Computed values

Bis(acetylacetonato)dicarbonylruthenium adsorbed on methylated a-SiO2 representing SiOCH, with surface densities of 2.8 nm⁻² for Si-CH3 and 1.4 nm⁻² for OH (1.45 nm² cell) was studied in rev-vdW-DF2//r2SCAN+rVV10 (remark: not checked against measurements; one patch of a glass that a learned potential made; the slab may have a lower form), where its adsorption energy for molecular (undissociated) adsorption, negative if favourable equals -0.96 eV.